First-principles data

r2SCAN on r2SCAN+rVV10 geometries predicts that an F atom (bonded to W, and to Co of the surface; F-W 1.99 Å, F-surface Co 2.09 Å; one of 2 alike) of intact adsorbed WF6 on adsorbate-free Co(0001) (coverage 1.19 per nm²) (remark: partly dissociated, with a bond stretched by over 18%) has a net Bader charge of the fluorine atom in the ground state of -0.67 e, a final-state Bader charge of F, including the core-hole charge of -0.03 e and a Bader electron gain ΔN of the adsorbate in response to core ionization (overestimates the transferred charge) of 0.67.
one-shot HSE06 on r2SCAN+rVV10 orbitals and geometries gives an unsupported ($\bar{1}$11) nanosheet comprising 6 cationic layers of m-ZrO$_{2}$ (P21/c) (2×1 cell, bare, doped with 1 Si for Zr per 89 Å² cell, dopants in the second cation layer) (remark: the same calculation in r2SCAN+rVV10 missed its lab check) a segregation energy, E(Si at this site) − E(Si at slab center) of -0.146 eV per Si.
r2SCAN+rVV10//rev-vdW-DF2 predicts that CHC(C)OH* → CHC(C)O* + H* on Ir(100) (remark: not checked against measurements) has a reaction energy with each species adsorbed separately of -0.13 eV.
ωB97X-D3(BJ) gives the ligand redistribution TiH$_{2}$Br$_{2}$(g) + SiH$_{4}$(g) → TiH$_{3}$Br(g) + SiH$_{3}$Br(g) a R_Ti–Br (reacting bond in reactant 1) of 2.31 angstrom, a MBO(Ti–Br) for the reacting bond in the first reactant of 1.17, a q(Ti) (Hirshfeld, reactant 1) of 0.41 e, a reacting Si-H bond distance in reactant 2 of 1.48 angstrom, a MBO of the reacting Si–H bond in reactant 2 of 0.96 and a Si Hirshfeld charge (reactant 2) of 0.29 e.
rev-vdW-DF2 predicts that adsorbed Al(C$_{2}$H$_{5}$)$_{3}$ on Al-terminated Al$_{3}$Ta(110) carrying 5.0 pre-adsorbed I per nm² (1.4 nm² cell) (remark: this method missed its lab check on clean surfaces; an adsorbed state may be short-lived) has a ΔE$_{ads}$ (negative for stable adsorption) of -0.64 eV.
RPBE gives Re on Ni's site next to a vacancy of Ni in Ni (Fm-3m) (in the lowest form on its migration path) (remark: a rival form or path lies close; this method missed its lab check) a defect relaxation volume of 0.1 Å^3.
r2SCAN on HSE06 geometries gives the iron–hydrogen complex (Fe$_{\mathrm{Ga}}$–H$_{\mathrm{i}}$) in beta-Ga$_{2}$O$_{3}$ (charge 0, spin 2, on the Ga site with 6 O at a mean 2.00 Å, about C1 symmetry, nucleus: O with 1 H at 0.99 Å, 2 Ga at 1.90 to 2.07 Å and 1 Fe at 2.30 Å, 2.3 Å from the atom with the most spin) a ¹⁷O quadrupole coupling constant of 5.40 MHz and a N↑ − N↓ in the atom's Voronoi cell of 0.027 electrons.
RPBE at r2SCAN's lattice gives C on O's site in rutile SnO2 (P42/mnm) (charge -1, C2v symmetry) a ⟨d(C–Sn)⟩ over 3 Sn neighbors of the defect C of 2.067 angstrom.
HSE06 on r2SCAN geometries gives a Ga atom (bonded to 4 O; 2.41 Å from the defect) at an O vacancy holding one H (charge -1; as H on metal; the missing O was bonded to 3 Ga; nearest metals Ga at 1.4 Å, Ga at 1.9 Å, Ga at 2.0 Å, Ga at 3.2 Å and Ga at 3.5 Å) in amorphous ternary oxide containing indium and gallium in a mole ratio of 1 to 5 (remark: such values missed their lab check; a learned potential made the glass; metals trap two of the electrons, and in HSE06 such forms are almost never as stable as charge +1; the sign means little, as η is near 1) a gallium-71 quadrupolar coupling C_Q of -13.4 MHz.
HSE06-D3(BJ)//r2SCAN+rVV10 gives the reaction Fe* + 3 F* + 2 Hacac(g) → Fe vacancy + FeF(acac)2(g) + 2 HF(g) at a top Fe atom (originally bonded to 5 F) on FeF$_{3}$(01$\bar{1}$2) at its fivefold site (1.33 nm² cell) (remark: r2SCAN+rVV10 missed its lab check on which materials etch) an energy change of the overall reaction per etched atom of 3.20 eV.
RPBE predicts that diffusion of silver-site gallium via silver vacancies in fcc Ag (path: the lowest for long-range travel) (remark: the same calculation in PBEsol missed its lab check) has an activation volume for migration (positive when the barrier increases with pressure) of 3.1 Å^3, a minimum ∂E$_{m}$/∂ε$_{biax}$ over orientations, (111) plane, tensile strain positive of -21 meV/%, a maximum ∂E$_{m}$/∂ε$_{biax}$ over orientations, (111) plane, tensile strain positive of -3 meV/%, a (∂E$_{m}$/∂ε)_min over orientations, uniaxial stress along [100], tension positive of -37 meV/% and a maximum strain derivative of the migration barrier over orientations, uniaxial stress along [100] (tensile strain positive) of 15 meV/%.
collision-limit rate theory on ωB97M-V//ωB97X-D3(BJ) gives the gas-phase protolysis Cu(P(CH3)3)(acac) + HCOOH → Cu(P(CH3)3)(HCOO) + Hacac (Hacac: acetylacetone (enol), acac: acetylacetonate) (remark: this method missed its lab check on rates; no saddle was found, and the real rate may be far lower) a common logarithm of an upper bound on the high-pressure-limit reaction probability per collision at 100 °C of -0.3, a common logarithm of an upper bound on the high-pressure-limit reaction probability per collision at 200 °C of -0.2, a common logarithm of an upper bound on the high-pressure-limit reaction probability per collision at 300 °C of -0.2 and a common logarithm of an upper bound on the high-pressure-limit reaction probability per collision at 400 °C of -0.1.
RPBE + harmonic transition-state theory on rescaled rev-vdW-DF2 geometries and vibrations gives inward migration of oxygen at the stepped (211) surface of rhodium (the most weakly bound atom of an adsorbed layer of 5.6 O atoms/nm² (4 per cell), with the others left on the surface, from its most stable site up to 2.15 Å deep to that 2.15 to 4.3 Å deep) (remark: not checked against measurements) a log10 k (k in s⁻¹) at 200 °C of -6.1, a log10 k (k in s⁻¹) at 300 °C of -2.8 and a log10 k (k in s⁻¹) at 400 °C of -0.4.
PBEsol on r2SCAN geometries gives one impact of a neutral 25 eV Cl atom on Cl-passivated 2×1 Si(100) surface with each dimer atom capped by a single Cl (incident along the normal, on a line that passes 1.91 Å from Si 1.2 Å below the top and 0.14 Å from Si 2.5 Å below the top, slab at 0 K, at the moment of the greatest force on the projectile) (remark: not checked against measurements; one trajectory, not a mean) a system potential energy measured from that of the unperturbed target and the free projectile of 10.22 eV.
DFT-r2SCAN predicts that the (100) tetragonal TaP surface (I4$_{1}$md) (NbAs-type structure, 16.6 Å slab, relaxed in the 1×1 cell, a cut that shares one atomic plane's atoms between the two sides, with Ta and P outermost on both sides) (remark: r2SCAN probably overstates the clean faces' magnetism; the clean faces are a reconstruction, which may need heat to form) has a work function Φ (the lower of its 2 distinct values) of 4.44 eV and a work function Φ (the higher of its 2 distinct values) of 4.74 eV.
DFT-PBEsol predicts that randomly placed Mo atoms on Cu sites in Cu (Fm-3m) (2.9 per 100 lattice sites, begun with parallel moments) (remark: relaxed without spin) has a site-averaged absolute magnetic moment of 0.00 Bohr magnetons and a maximum absolute atomic magnetic moment of 0.00 Bohr magnetons.
DFT-PBEsol predicts that the band of the antisymmetric N-C stretch of CH3 bonded to N (3 modes per cell) at the reacting site after the step N-H* + Hf(NMe2)4 → N-Hf(NMe2)3* + HNMe2 on β-Si$_{3}$N$_{4}$(10$\bar{1}$0) with 4.5 NH$_{2}$/nm² and 4.5 NH/nm² (1.3 nm² cell) (remark: not checked against measurements; the product may have lower forms) has an IR intensity per cell with the field normal to the surface of 21 km/mol.
LAK on r2SCAN geometries predicts that Sn_Mg-doped MgZnO$_{2}$ (Pmc21) at 12.5% site fraction, 2.6×10²¹ Sn/cm³ (ordered alloy, periodic array of neutral dopants, at the undoped r2SCAN lattice, no spin-orbit coupling) (remark: not checked against measurements) has a theoretical forbidden energy gap of the dopant-free host of 2.852 eV.
DFT-HSE06 gives the boron–nitrogen complex (B$_{\mathrm{C}}$–N$_{\mathrm{C}}$) in cubic C (Fd$\bar{3}$m) (charge -1, spin 1/2, about Cs symmetry, nucleus: C with 4 C at 1.53 to 1.54 Å, 3.74 Å from the atom with the most spin, mean of 2 alike) an A(¹³C) principal value (smallest in magnitude) of 11.8 MHz, an intermediate-magnitude principal value of the ¹³C hyperfine tensor of 12.0 MHz, a principal ¹³C hyperfine coupling constant of largest magnitude of 15.0 MHz and a part of the ¹³C hyperfine constant a$_{iso}$ due to core-electron spin polarization of -0.63 MHz.
DD-r2SCAN gives the magnesium–nitrogen complex (Mg$_{\mathrm{Si}}$–N$_{\mathrm{C}}$) in 4H-SiC (P6$_{3}$mc) (in its lowest form at each charge) (remark: not checked against measurements) a (+/0) defect level above the top of the valence band of 0.44 eV, a rate of change with pressure of E$_{T}$ − E$_{V}$ for the (+1/0) level of 0 meV/GPa and a rate of change with pressure of E$_{C}$ − E$_{T}$ for the (+1/0) level of 3 meV/GPa.
LAK on r2SCAN geometries predicts that an In atom (bonded to 6 O; 3.71 Å from the defect) at an O vacancy holding one H (charge +1; as H on metal; the missing O was bonded to 4 In; nearest metals In at 2.2 Å, In at 2.3 Å, In at 2.3 Å, In at 2.4 Å and In at 3.6 Å) in amorphous ternary oxide containing indium and gallium in a mole ratio of 3 to 1 (remark: such values missed their lab check, which had only other elements; a learned potential made the glass) has a C_Q(¹¹⁵In) of 301 MHz.
RPBE gives non-defect Al-O bond near the interface of a-Si$_{3}$N$_{4}$ covered by a-Al$_{2}$O$_{3}$ (1.1 Å into the amorphous Al2O3 from interface 1, total charge 0, reaction: Al-O + H2 → Al-H + H-O) (remark: one path at one site in one model; not checked against measurements) a forward activation energy of 1.52 eV, a reverse reaction barrier of 0.37 eV and a reaction energy, ΔE of 1.15 eV.
rev-vdW-DF2 gives the band of the Hf-O stretch of O bonded to Hf and La (mixed with the motion of the slab's own bonds; one mode per cell) at the reacting site after the step La-O-H* + Hf(NMe2)4 → La-O-Hf(NMe2)3* + HNMe2 (earlier: LaCp3 binds at O-H and loses Cp as CpH, then H2O replaces the grafted group's Cp with OH, releasing CpH (twice)) on Q³ α-cristobalite SiO$_{2}$(101) surface (4.9 SiOH nm⁻²) (1.6 nm² cell) (remark: not checked against measurements; other bonds also changed, which the equation doesn't show; the product may have lower forms; less sure, as it couples to atoms that were held) an IR intensity per cell with the field normal to the surface of 140 km/mol.
DD-r2SCAN gives a molybdenum atom occupying a germanium lattice site in rutile GeO$_{2}$ (net spin 1 μB at charge +1 and 2 μB at charge 0) a total mass-weighted distortion ΔQ (+1/0) of 0.87 amu^½ Å and a maximum atomic displacement between charge states +1 and 0 of 0.06 angstrom.
DFT-r2SCAN gives self-trapped holes (a peroxide at charge +2) in amorphous In-Ga-Zn oxide (In:Ga:Zn = 2:3:1) (Fermi level at the conduction band minimum, against the perfect film) (remark: a learned potential made the glass; not checked against measurements, and a related check on crystals missed) a standard deviation over sites of the formation energy at the VBM, charge +2 of 0.48 eV.
DFT-r2SCAN predicts that O_i near the interfaces of ZrO$_{2}$ with a SiO$_{2}$ interlayer on Si(001) (0.2 Å into the amorphous SiO2 from interface 3, the second interface of SiO2 with ZrO2, bonded to 1 O + 2 Zr at charge 0, bonded to 2 Zr at charge -2) (remark: one site in one model; one charge is only metastable; the defect moves or rebonds away from this site; not converged with the cell's size; its depth differs with its charge; the same calculation in HSE06 missed its lab check) has a (0/-1) charge transition level above the Si VBM of -0.78 eV, a (0/-2) charge transition level above the Si VBM of -1.14 eV and a (-1/-2) charge transition level above the Si VBM of -1.50 eV.
DFT-PBEsol gives a single Os adatom on bare α-Al2O3(0001) (remark: the same calculation in r2SCAN+rVV10 missed its lab check on metal adatoms) an E$_{ad}$, free-atom reference (negative for exothermic adsorption) of -2.196 eV.
DFT-HSE06 predicts that the Si vacancy near the interface of a SiO$_{2}$ layer on 4H-SiC(11$\bar{2}$0) (3.8 Å into the 4H-SiC from interface 1, at a site bonded to 4 C) (remark: one site in one model; the defect moves or rebonds away from this site) has a total spin magnetization in charge state +1 of 1 Bohr magnetons, a d(C–C), shortest across the vacancy in the +1 charge state of 1.56 angstrom and a largest atomic Hirshfeld spin population, on C, charge state +1 of 0.46 Bohr magnetons.
DFT-HSE06 gives Ga on the As sublattice near the interface of an In$_{0.5}$Ga$_{0.5}$As film pseudomorphic to InP(001) (9.6 Å into the In0.5Ga0.5As from interface 2, at a site bonded to 2 Ga + 2 In) (remark: one site in one model) a total spin magnetization in charge state 0 of 0.00 Bohr magnetons, a length of the shortest bond formed by the Ga atom, with Ga, in the 0 charge state of 2.423 angstrom and an intrinsic atomic orbital (IAO) partial charge of Ga in charge state 0 of -0.17 e.
DFT-r2SCAN predicts that Sn migration by the interstitial mechanism in NbC (Fm-3m) has a net Bader charge of the Sn atom in the transition state of 1.11 e, a transition-state tin magnetic moment of 0 Bohr magnetons, a V$_{rel}$ (saddle point) of 31.0 Å^3, a minimum Sn-C distance at the transition state of 1.99 angstrom and a minimum Sn-Nb distance at the transition state of 2.34 angstrom.
RPBE//rev-vdW-DF2 gives CH$_{3}$CH(CH$_{3}$)OH on Ru(0001) with 1.9 preadsorbed MeCp ligands per nm² (1.59 nm² cell) (remark: the same calculation in rev-vdW-DF2 missed its lab check on clean surfaces; the clean surface's cell may differ in width) a shift in adsorption energy vs. the clean surface (positive if weaker) of 0.22 eV.
PBEsol ΔSCF on r2SCAN+rVV10 geometries gives a surface Ta atom (bonded to 10 Ta, and to O of the adsorbate; 0.1 Å above the adsorbate-free surface's top heavy atom; one of 2 alike) beside reacted OH (split into O (on Ta) and H (on Ta)) on adsorbate-free Ta(110) (coverage 0.81 per nm²) (remark: other products may be lower) a Ta 4f7/2 binding energy (referenced to the Fermi level, calibrated to one measured line) of 22.23 eV and a Ta 4f7/2 relative binding energy (substrate line set to zero) of 0.66 eV.